Computed values

According to PBE, a (110)-oriented slab of InTe (indium monotelluride) (around 11 Å in thickness) has an a of 4.429 angstrom, a lattice constant b of 6.264 angstrom, an average nearest-neighbor distance ⟨d_NN⟩ of 3.079 angstrom and a thickness excluding van der Waals radii of 8.983 angstrom.

At the PBEsol level, Zn3GaAlO6 (R3m) shows an a of 3.156 angstrom and a c of 41.57 angstrom.

At the PBE level, selenium replacing phosphorus (Se_P) (site 3 of 5) in In5GaP5Sb (P3m1) (5% Se doping) shows an a of 4.263 angstrom, a c of 20.89 angstrom, an avg. dopant–NN distance (4 neighbors) of 2.767 angstrom and a volume change per atom of 1.287 %.

At the PBE+D3(BJ) level, boron replacing silicon (B_Si) in SiSe2 (silicon diselenide) (Ibam) (25% B doping) shows an a of 5.211 angstrom, a lattice constant b of 10.03 angstrom, a c of 5.729 angstrom, an avg. dopant–NN distance (4 neighbors) of 2.078 angstrom and a volume change per atom of -7.181 %.